First-principles data

- ZrCuGaSe3 [Cmcm, No. 63], (110) face, slab thickness = 10.8 Å: HSE06 theoretical lowest direct bandgap 1.427 eV
- InSbS [Cm, No. 8]: HSE06+D3 theoretical lowest direct bandgap 1.609 eV, hole conductivity effective mass (directional harmonic mean) 0.520 m0
- Sb2AsS2 [C2/m]: rVV10 theoretical lowest direct bandgap 0.267 eV
- Sr2Si [Pnma], (110) surface, 4.3 Å film: HSE06 (remark: doubtful) theoretical lowest direct bandgap 0.359 eV
- K2TlPO4 [Imm2], (100) surface, 5.7 Å film: HISS theoretical lowest direct bandgap 4.573 eV
- In3AlAs2Sb2 [P3m1, No. 156], (11-20) face, slab thickness = 10.9 Å: HISS+SOC theoretical lowest direct bandgap 1.434 eV
- Rb2PdH4 [P42/mnm, No. 136], (100) face, slab thickness = 11.6 Å: AM05 theoretical lowest direct bandgap 3.212 eV
- K6O2Se [P-31m, No. 162]: HISS+SOC theoretical lowest direct bandgap 2.511 eV
- Rb3HCl2, (11-20) slab, approx. thickness: 9 Å, orientation: {110} (parent cubic basis), substitution: Cs for outermost Rb: HSEsol theoretical lowest direct bandgap 3.613 eV
- CsAuSe2S [C2/c, No. 15], (001) face, slab thickness = 3.5 Å: r2SCAN+D3(BJ)+SOC theoretical lowest direct bandgap 2.543 eV
- NaHgSe [C2/m, No. 12], (010) face, slab thickness = 5.4 Å: HSE12 theoretical lowest direct bandgap 3.072 eV
- Sn3S4Se2 [R3], sheet, 2 layers: HSE06+D3 theoretical lowest direct bandgap 2.201 eV
- BaScAuS3 [P21/m, No. 11], (010) face, slab thickness = 9.8 Å: HISS theoretical lowest direct bandgap 2.484 eV
- MgYCuP2 [P3m1, No. 156], (11-20) face, slab thickness = 16.0 Å: PBEsol theoretical lowest direct bandgap 0.909 eV
- LiCaCoH6 [F-43m, No. 216], (110) face, slab thickness = 7.1 Å: r2SCAN theoretical lowest direct bandgap 2.453 eV
- Ag2SnSe2Te [Cmc21]: HISS theoretical lowest direct bandgap 1.191 eV